fluorinated monoclinic HfO2(001), with 7.6 bridging F per nm², N atom (bonded to 2 C and Hf; one of 2 alike) of intact adsorbed Hf(NMe2)4, coverage 0.95 per nm² / PBEsol ΔSCF on r2SCAN+rVV10 geometries (remark: not checked against measurements; one of several forms of this termination; the surface is metastable, as it has a lower form) / core-level N 1s binding-energy shift (relative to N bonded to 2 C and Hf in gaseous Hf(NMe2)4): 0.32 eV
AlN(10-10) with 1 ML of NH2 on Al and 1 ML of H on N (1 ML = one per top-layer atom of that element), N atom (in CH6AlN2; bonded to H, N and Al; accepting 2 H bonds from N, donating an H bond to N) of the adsorbed product of the step N-AlMe2* + N2H4 → N-AlMe(NHNH2)* + CH4 (earlier: AlMe3 monomer binds at N-H and loses Me as CH4), coverage 1.08 per nm² / PBEsol ΔSCF on r2SCAN+rVV10 geometries (remark: not checked against measurements; the product may have lower forms) / core-level N 1s binding-energy shift (relative to N bonded to 2 H and N in gaseous N2H4): -3.61 eV
Al0.25Ga0.75N with Si3N4 films on its polar faces, N atom (bonded to 2 H at 1.01 to 1.04 Å and 2 Si at 1.77 to 1.93 Å; 4.1 Å from the defect's centre; 1.4 Å into the amorphous Si3N4 from the interface at the N face (000-1) of Al0.25Ga0.75N) at an N vacancy (charge +3; 3.7 Å into the amorphous Si3N4 from the interface at the N face (000-1) of Al0.25Ga0.75N) in a stack / PBEsol ΔSCF on HSE06 geometries (remark: atoms' shifts narrowly missed their lab check; one small model of the interface; includes a wider rearrangement of the stack; atoms move off their sites; a bond of the stack has broken) / core-level N 1s binding-energy shift (relative to the same atom without the defect): 2.71 eV / initial-state part of the N 1s shift (relative to the same atom without the defect): 2.18 eV / final-state (screening) part of the N 1s shift (relative to the same atom without the defect): 0.53 eV
anatase TiO2(001) hydroxylated to 4.7 terminal OH groups/nm², N atom (in H3N2; bonded to H and N, and to Ti of the surface; accepting an H bond from O) of the adsorbed product of the step OH* + N2H4 → NHNH2* + H2O, coverage 0.78 per nm² / r2SCAN ΔSCF on r2SCAN+rVV10 geometries (remark: not checked against measurements; the real surface's full reconstruction is left out; the product may have lower forms) / core-level N 1s binding-energy shift (relative to N bonded to 2 H and N in gaseous N2H4): -1.20 eV / initial-state part of the N 1s shift (relative to N bonded to 2 H and N in gaseous N2H4): 1.64 eV / final-state (screening) part of the N 1s shift (relative to N bonded to 2 H and N in gaseous N2H4): -2.84 eV
epitaxial Al0.25Ga0.75N constrained to the in-plane lattice of its GaN(0001) substrate, N atom (bonded to 4 Ga at 1.94 to 1.97 Å; 5.1 Å from the defect's centre; 1.0 Å into the Al0.25Ga0.75N from the interface at the Ga face (0001) of GaN) at an N vacancy (charge +1; 6.1 Å into the Al0.25Ga0.75N from the interface at the Ga face (0001) of GaN) in a stack / PBEsol ΔSCF on HSE06 geometries (remark: atoms' shifts narrowly missed their lab check; one small model of the interface; the alloy is an ordered stand-in; includes this model's interface dipole) / core-level N 1s binding-energy shift (relative to the mean line inside the GaN without the defect): 0.34 eV / initial-state part of the N 1s shift (relative to the mean line inside the GaN without the defect): 0.36 eV / final-state (screening) part of the N 1s shift (relative to the mean line inside the GaN without the defect): -0.02 eV
GaN with Si3N4 films on its polar faces, N atom (bonded to 1 H at 1.01 Å and 2 Si at 1.68 to 1.72 Å; 1.5 Å from the defect's centre; 4.8 Å into the amorphous Si3N4 from the interface at the Ga face (0001) of GaN) at an N vacancy (charge +3; 3.7 Å into the amorphous Si3N4 from the interface at the Ga face (0001) of GaN) in a stack / PBEsol ΔSCF on HSE06 geometries (remark: atoms' shifts narrowly missed their lab check; one small model of the interface; includes a wider rearrangement of the stack; a bond of the stack has broken; a lower structure may be missing) / core-level N 1s binding-energy shift (relative to the same atom without the defect): 1.52 eV / initial-state part of the N 1s shift (relative to the same atom without the defect): 1.11 eV / final-state (screening) part of the N 1s shift (relative to the same atom without the defect): 0.41 eV
Ir(111) (clean surface), N atom (bonded to 2 C and Si; one of 2 alike) of intact adsorbed SiH2(NEt2)2, coverage 0.63 per nm² / RPBE ΔSCF on r2SCAN+rVV10 geometries (remark: not checked against measurements; at best metastable, as a reacted form is lower) / core-level N 1s binding-energy shift (relative to N bonded to 2 C and Si in gaseous SiH2(NEt2)2, after adding the adsorbate-free surface's work function): -0.10 eV
wurtzite GaN in P63mc, Sc on Ga's site, charge 0, atom: N with 3 Ga at 1.93 to 1.94 Å and 1 Sc at 2.06 Å, 2.1 Å from the defect / PBEsol ΔSCF on r2SCAN geometries (remark: such values missed their lab check) / core-level N 1s binding-energy shift (relative to the perfect crystal): -0.40 eV
bare, unpassivated (0001) surface of the α polymorph of Al2O3, N atom (bonded to 2 C and Al, and to Al of the surface; one of 3 alike) of intact adsorbed Al(NMe2)3, coverage 0.73 per nm² / r2SCAN ΔSCF on r2SCAN+rVV10 geometries (remark: not checked against measurements; partly dissociated, with a bond stretched by over 18%) / core-level N 1s binding-energy shift (relative to N bonded to 2 C and Al in gaseous Al(NMe2)3): 0.38 eV / initial-state part of the N 1s shift (relative to N bonded to 2 C and Al in gaseous Al(NMe2)3): 1.29 eV / final-state (screening) part of the N 1s shift (relative to N bonded to 2 C and Al in gaseous Al(NMe2)3): -0.91 eV